* slab model of the monoclinic ZrO2 (-111) surface (P21/c, free-standing, 6 cation layers), 2 Zr of the outermost cation layer replaced by Sc, with 1 O vacancy, per 44 Å² cell, no adsorbates: r2SCAN+rVV10 (remark: this method missed its lab check) segregation energy from the film's middle (negative if favorable) -0.663 eV per Sc